Computed values

amorphous In-Ga-Zn oxide (In:Ga:Zn = 1:1:4), Zn atom (bonded to 4 O at 1.94 to 2.06 Å), defect-free, quenched sample 3 | LAK on r2SCAN geometries (remark: such values missed their lab check; a learned potential made the glass) | quadrupole coupling C_Q of ⁶⁷Zn: 12.7 MHz